Simulation summary

clean Ir(111) surface, surface Ir atom (bonded to 9 Ir, and to C of the adsorbate; 0.1 Å above the adsorbate-free surface's top heavy atom; one of 2 alike) beside reacted RuCp2 (split into C10H8Ru (on Ir) and 2 × H (on Ir)), coverage 0.98 per nm² by r²SCAN ΔSCF on r²SCAN+rVV10 geometries (remark: its lab check passed, but had no case like this; other products may be lower) → iridium 4f7/2 electron binding energy below the Fermi level after calibration against a single experimental peak 60.73 eV, Ir 4f7/2 chemical shift referenced to the substrate's own Ir 4f7/2 line -0.08 eV, Ir 4f7/2 XPS shift due to initial-state effects, measured from the substrate's own peak -0.25 eV, Ir 4f7/2 XPS shift due to final-state effects, measured from the substrate's own peak 0.17 eV